First-principles data

Formula	Symmetry	Case	Functional	Remark	Result
UAs2O6	P-3m1	-	MS0	doubtful	directional harmonic mean hole mass ⟨1/mh*⟩⁻¹ 1.470 m_e
Sr2PtAuGa12	I4/mmm	+2% biaxial strain in the (100) plane	DFT (PBEsol)	-	volume per atom 19.8 Å³/atom
Na2MgGeS4	I-42m	-	BLYP+D3	-	B0 32 GPa
GeHfO3	R3m	-	QSGW	-	calculated band-gap energy 6.01 eV